Q: What does PBEsol on r2SCAN+rVV10 geometries give for a free-standing (111) film of 6 cation layers cut from polar orthorhombic (Pca21) HfO2 (polar axis c, 1×2 cell, with 2 × (OH⁻ added on the positive face and H⁺ added on the negative face), doped with 1 Si for Hf per 90 Å² cell, dopants in the outermost cation layer at the polarization's positive face) (remark: the same calculation in r2SCAN+rVV10 missed its lab check)?
A: The Si segregation energy relative to the slab centre (negative if favourable) is -1.570 eV per Si.